We ran r²SCAN on CuAl2-type AgIn2 (100) (13.6 Å thick) and found that its average nearest-neighbor distance ⟨dNN⟩ is 2.895 Å, its vertical distance between the film's topmost and bottommost nuclei is 12.31 Å and its shortest interatomic contact is 2.829 Å.